DFT results

crystal & space group & functional & P$_s$ [μC cm⁻²] \\
\hline
rhombohedral ScO$_2$H & #160 & r2SCAN+rVV10, at 0 K, by one route & 45.2 \\
orthorhombic Nb$_2$AcKO$_7$ & #36 & r2SCAN, at 0 K, by one route & 38.2 \\